When TiGeSiO6 [P2, no. 3] (-2% biaxial strain in the (001) plane) is calculated with DFT-r2SCAN, the a is 5.171 Å, the lattice parameter b is 5.812 Å, the unit-cell parameter c is 5.501 Å, the mass density is 2.761 g/cm3, the avg. NN distance rNN is 1.670 Å and the smallest first-neighbour distance of silicon is 1.605 Å.

When ordered Ga0.4Al0.6P [I-4m2, no. 119] is calculated with DFT-PBE (remark: without LO-TO splitting), the highest-frequency Γ mode without LO–TO splitting is 458 cm⁻¹.

We ran DFT-PBEsol on TaWMoRu [F-43m, no. 216] (+2% biaxial strain in the (001) plane) and found that its volume is 15.8 Å^3/atom.

When indium oxide (In2O3) [C2/m, no. 12] is calculated with HSEsol, the calculated VBM–CBM gap is 2.16 eV. Measurements on In2O3 (cubic, Ia-3) find a band gap of 2.8 eV.

We ran PET-OMAD-S (machine-learned potential) on Cs3LuCl3Br3 [R3m, no. 160] and found that its softest optical mode frequency at q = 0 (negative if unstable) is -50.73 cm⁻¹.

We ran DFT-PBE on CsKHfF6 [P3m1, no. 156] (-1.2% biaxial strain in the (0001) plane) and found that its calculated VBM–CBM gap is 7.19 eV.

We ran DFT-PBE on BaSrHf2O6 [P4/mmm, no. 123] (+4.5% shear strain between [110] and [001]) (remark: doubtful) and found that its reciprocal of the direction-averaged inverse hole effective mass is 1.302 mₑ.

When ordered ZnS0.75Se0.25 [P3m1, no. 156] is calculated with DFT-PBEsol (remark: without LO-TO splitting), the highest-frequency Γ mode without LO–TO splitting is 337 cm⁻¹.